reaction [CH3][N]1[Si]2[N]([CH3])[C]12[CH3]* → cyclo[C(CH3)(NCH3)N(CH3)Si]* on Ni/Si-terminated NiSi(010) (axes b < a < c) by harmonic transition-state theory on r2SCAN+rVV10//rev-vdW-DF2 (remark: the same calculation in rev-vdW-DF2 missed its lab check on barriers; a bond is so stretched that an adsorbate may be little more than its pieces; further bonds break past the saddle) => log10 of the reverse rate constant in s⁻¹ at 300 °C 12.9
CH2CHCH2* dissociation to CH2CHCH* and H* on the Co/Si-terminated CoSi(100) surface with 13.7 preadsorbed Si atoms per nm², 1.17 nm² cell by harmonic transition-state theory on rev-vdW-DF2 (remark: this method missed its lab check on clean surfaces' barriers; the surface itself rearranges; the layer rearranges into a higher form than its reference, and a lower one may exist) => log₁₀(k_−1/s⁻¹), reverse step, per site with θ = 1 for each reacting adsorbate, T = 300 °C -1.7
the reaction N2O* → N2* + O* on Mo(110) precovered with 2.7 CH2CHCH2 per nm², 1.12 nm² cell by harmonic transition-state theory on rev-vdW-DF2 (remark: this method missed its lab check on clean surfaces' barriers) => log₁₀(k_−1/s⁻¹), reverse step, per site with θ = 1 for each reacting adsorbate, T = 300 °C -14.2, common logarithm of the reaction probability per surface collision from the gas phase at 300 °C, layer blocking not included 0.0
H loss from Ta(NH2)I3* to give Ta(NH)I3* and H* on the N-terminated (10-11) facet of epsilon-TaN by harmonic transition-state theory on optB88-vdW//rev-vdW-DF2 (remark: the same calculation in rev-vdW-DF2 missed its lab check on barriers; a pose with a barely broken bond is lower; the barrier may be far too high, as the path may not begin at the reactant's lowest pose; no saddle was found on the path; further bonds break past the saddle) => log₁₀(k_−1/s⁻¹), reverse step, per site with θ = 1 for each reacting adsorbate, T = 300 °C 5.1
reaction Ti(CH3)2Cp2* → Ti(CH2)(CH3)Cp2* + H* on N/Ti-terminated TiN(100) by harmonic transition-state theory on RPBE//rev-vdW-DF2 => log₁₀(k_−1/s⁻¹), reverse step, per site with θ = 1 for each reacting adsorbate, T = 300 °C 8.3, log10 of the reactive sticking coefficient at 300 °C -21.5
reaction Al(EtCp)Cl* → AlCl* + (EtCp)* on Al-terminated NiAl(100) by harmonic transition-state theory on rev-vdW-DF2 (remark: this method missed its lab check on barriers; the barrier may be far too high, as the path may not begin at the reactant's lowest pose; no saddle, as the path falls straight to the products) => log₁₀(k_−1/s⁻¹), reverse step, per site with θ = 1 for each reacting adsorbate, T = 300 °C 0.7
the reaction CH3C(CH)CH* → CH3C(C)CH* + H* on Al/Cu-terminated θ-CuAl2(101) by harmonic transition-state theory on r2SCAN+rVV10//rev-vdW-DF2 (remark: the same calculation in rev-vdW-DF2 missed its lab check on barriers) => log₁₀(k_−1/s⁻¹), reverse step, per site with θ = 1 for each reacting adsorbate, T = 300 °C 3.5
the reaction CH3CH2I* → CH3CHI* + H* on Rh(111) precovered with 9.9 F per nm², 1.01 nm² cell by harmonic transition-state theory on rev-vdW-DF2 (remark: this method missed its lab check on clean surfaces' barriers; an adsorbed state may be short-lived) => log₁₀(k_−1/s⁻¹), reverse step, per site with θ = 1 for each reacting adsorbate, T = 300 °C 8.7
decomposition of SiH3Cl* to SiH2Cl* + H* over silicon-terminated tetragonal MoSi2(112) with preadsorbed bromine (6.5 atoms/nm²), 1.24 nm² cell by harmonic transition-state theory on optB88-vdW//rev-vdW-DF2 (remark: the same calculation in rev-vdW-DF2 missed its lab check on clean surfaces' barriers; the surface itself rearranges; the layer rearranges into a higher form than its reference, and a lower one may exist; the layer has a lower arrangement that the search missed; the barrier may be too high, as the path starts above the reactants' lowest state) => log₁₀(k_−1/s⁻¹), reverse step, per site with θ = 1 for each reacting adsorbate, T = 300 °C 4.2
reaction Si2H6* + Cl* → SiH3SiH2* + HCl* on Ni-terminated δ-Ni2Si(100) (axes b < a < c) precovered with 5.7 Cl per nm², 1.05 nm² cell by harmonic transition-state theory on optB88-vdW//rev-vdW-DF2 (remark: the same calculation in rev-vdW-DF2 missed its lab check on clean surfaces' barriers; an adsorbed state may be short-lived; the layer rearranges into a higher form than its reference, and a lower one may exist; an adsorbate has partly split) => log₁₀(k_−1/s⁻¹), reverse step, per site with θ = 1 for each reacting adsorbate, T = 300 °C 2.7
SiH2SiH2* + SiH3* formation from SiH3SiH2SiH2* on the (210) plane of HfSi with a terminating Si layer (unit cell edges b < c < a) by harmonic transition-state theory on r2SCAN+rVV10//rev-vdW-DF2 (remark: the same calculation in rev-vdW-DF2 missed its lab check on barriers; no saddle was found on the path) => log₁₀(k_−1/s⁻¹), reverse step, per site with θ = 1 for each reacting adsorbate, T = 300 °C 6.2
the reaction HCOOH* → HCO* + OH* on Ru(0001) precovered with 1.3 dmbd per nm², 1.59 nm² cell, dmbd: 2,3-dimethylbutadiene by harmonic transition-state theory on RPBE//rev-vdW-DF2 (remark: an adsorbed state may be short-lived) => log₁₀(k_−1/s⁻¹), reverse step, per site with θ = 1 for each reacting adsorbate, T = 300 °C 6.9
the reaction Ti(CH3)2Cp2* → Ti(CH3)2(Cp)* + (Cp)* on Si-terminated TiSi(210) (axes b < c < a) by harmonic transition-state theory on RPBE//rev-vdW-DF2 (remark: DFT didn't follow the whole path; the saddle is mainly another motion than the bond's breaking) => log₁₀(k_−1/s⁻¹), reverse step, per site with θ = 1 for each reacting adsorbate, T = 300 °C -3.0, log10 of the reactive sticking coefficient at 300 °C -20.0
reaction Co(acac)3* → Co(acac)2* + acac* on Si-terminated CoSi2(111) precovered with 4.0 Si per nm², 1.49 nm² cell, acac: acetylacetonate by harmonic transition-state theory on r2SCAN+rVV10//rev-vdW-DF2 (remark: the same calculation in rev-vdW-DF2 missed its lab check on clean surfaces' barriers; the surface itself rearranges; DFT didn't follow the whole path) => log₁₀(k_−1/s⁻¹), reverse step, per site with θ = 1 for each reacting adsorbate, T = 300 °C -3.8
Ir(C2H4)2* dissociation into Ir(C2H4)* and C2H4* on Ir(100) by harmonic transition-state theory on r2SCAN+rVV10//rev-vdW-DF2 (remark: the same calculation in rev-vdW-DF2 missed its lab check on barriers) => log₁₀(k_−1/s⁻¹), reverse step, per site with θ = 1 for each reacting adsorbate, T = 300 °C 9.0